Simulation summary

Within CCSD(T)//ωB97X-D3(BJ), the gas-phase ion-pair formation e⁻ + Nb(NtBu)H → Nb(NtBu)⁺ + H⁻ + e⁻ (remark: not checked against measurements; some of this molecule's thresholds have a large triples correction) is found to have a minimum energy thermochemically required for the reaction at 0 K of 8.60 eV.

gaseous PtOBr⁺ (triplet, cation of: bromooxoplatinum) was studied in ωB97X-D3(BJ), where its zero-point vibrational energy equals 0.084 eV.

Off-center O on Si's site in TiSi (space group Pnma) was studied in PBEsol (remark: not checked against measurements), where its formation energy above that of the most favorable O site, at the Ti-rich extreme where the formation energy of a native defect falls to zero equals 0.00 eV, its formation energy above that of the most favorable O site, at the Si-rich extreme where the formation energy of a native defect falls to zero equals 1.16 eV and its formation energy above that of the most favorable O site, for chemical potentials at the middle of their allowed range equals 0.00 eV.

Within HSE06, Cu on Al's site in AlSb (space group F-43m) (charge -2) (remark: its small supercell probably lowers the symmetry) is found to have a shortest Cu–Sb distance around Cu (×4) of 2.56 Å and a force constant k of the Cu–Sb stretch (4 nearest Sb atoms) of 3.6 eV/Å².

Gd-substituted wurtzite AlN (4.17% cation-site substitution) (stress-free, one quasi-random Al46Gd2N48 cell, lowest unconstrained path found for polarization reversal in 48 formula units) was studied in HSE06 on r2SCAN+rVV10 geometries (remark: 4f levels left out), where its theoretical E$_g$ (at the transition state) equals 4.80 eV.

Within HSE06 on r2SCAN geometries, an O atom (bonded to 2 In and 1 Ga; 3.28 Å from the defect) at an O vacancy holding one H (charge -1; as H on metal; the missing O was bonded to 1 In and 2 Ga; nearest metals Ga at 1.6 Å, In at 2.3 Å, Ga at 2.6 Å, Zn at 3.5 Å and Ga at 3.5 Å) in a-InGaZnO$_4$ (low density, 5.53 g/cc) (remark: such values missed their lab check; a learned potential made the glass; metals trap two of the electrons, and in HSE06 such forms are almost never as stable as charge +1; includes a lasting rearrangement of the glass) is found to have a ¹⁷O quadrupolar coupling constant C_Q of 5.13 MHz.

Within r2SCAN+rVV10, P42/nmc Hf$_{0.5}$Zr$_{0.5}$O$_2$ containing 3.12 cation% Gd, 3.12 cation% Sc and compensating vacancies on 1.56% of O sites (stress-free, one quasi-random Hf15Zr15GdScO63 cell) is found to have a volume per cation of 33.34 Å³.

An N atom (in C2H6N; bonded to 2 C, and to Si of the surface; N-C 1.48 to 1.49 Å, N-surface Si 1.82 Å) of reacted Sn(NMe2)4 (split into C4H12Cl2N2Sn (with Cl2 from the slab, with no bond to the surface) and 2 × C2H6N (on Si)) on 2×1-reconstructed Si(100) slab with both atoms of every dimer singly Cl-terminated (coverage 0.85 per nm²) was studied in r2SCAN ΔSCF on r2SCAN+rVV10 geometries (remark: its lab check passed, but had no case like this; other products may be lower), where its nitrogen 1s ionisation energy referred to the adsorbate-free surface's vacuum level after calibration against a single measured line equals 404.11 eV.